Gd6Rh4Te15 in C2/m by PBE+U => formation energy -1.10 eV/atom
Al2PAs in P213 by DFT (PBE) => calculated energy gap 0.70 eV
CdZnS2 in R3m, +3.38% shear strain between [11-20] and [1-100] by DFT (PBE) => calculated energy gap 1.20 eV
SnZnO2 in P4mm by PBE+D3(BJ) => formation energy -1.13 eV/atom